β-Si<sub>3</sub>N<sub>4</sub> in P6<sub>3</sub>/m, magnesium atom occupying a silicon lattice site, charge state -2 by HSE06 (remark: its small supercell probably lowers the symmetry) -> distance from Mg to N (the 3 nearest N) 1.94 Å, stretching force constant between Mg and N (the 3 nearest N) 10.3 eV/Å², distance from Mg to N (the 4th nearest N) 1.95 Å, stretching force constant between Mg and N (the 4th nearest N) 9.7 eV/Å²